DFT results

Calculations on RbScIn2I6 (rubidium scandium indium iodide) (space group R3) with PBEsol yield a lowest optical phonon at the zone centre (negative if imaginary) of 25.55 cm⁻¹, a mean electronic relative permittivity of 5.330 and a long-wavelength refractive index (mean over directions) of 2.309. With LDA, we obtain for Ca2AuCuP2 (calcium gold copper phosphide) (space group P-6m2) ((10-10) plane strained biaxially by +1%, remaining dimensions unchanged) a calculated band gap of 0.00 eV.